We ran DFT-r2SCAN on Ba3LaO4 (C2/m) and found that its distance from lanthanum to the closest atom in its first coordination shell is 2.502 Å and its maximum first-shell La–neighbour separation r_max is 2.526 Å.